First-principles data

Be8BCl3F16 in Imm2 was studied in HSE06, where its calculated lowest direct bandgap equals 6.49 eV.
A (100) slab of ReVTe2O12 in P2_1 was studied in r²SCAN+rVV10 (remark: about 0.3 eV more on a face of like energy; a learned potential puts a cut that couldn't be used 0.13 J/m² lower), where its IE (semilocal DFT) equals 9.09 eV and its χ (semilocal DFT) equals 7.11 eV.